First-principles data

Compound	Space group	System	Functional	Result
cubic scandium trialuminide	Pm-3m	Cr on Sc's site at the superlattice intrinsic stacking fault on (111), fault vector 1/3[-1-12]	r2SCAN	magnetic moment of Cr (on the site nearest the fault plane) 3.21 μB; magnetic moment of Cr (far from the fault) 3.13 μB
tetragonal copper dialuminide	I4/mcm	chromium-for-copper substitution (Cr(Cu))	RPBE on r²SCAN geometries	magnetic moment of Cr 2.18 μB
cubic silicon	Fd-3m	interstitial Cr at the coherent twin boundary on (111), defect charge of +1	r2SCAN	magnetic moment of Cr (on the lowest site in the fault) 3.51 μB; magnetic moment of Cr (far from the fault) 3.51 μB